First-principles data

## orthorhombic ordered AlAs0.75Sb0.25 (Amm2)
DFT (LDA) results
calculated band gap: 0.68 eV

## tetragonal Y2SiMoO8 (I-4)
DFT-PBEsol results
mean electron effective mass: 2.46 electron masses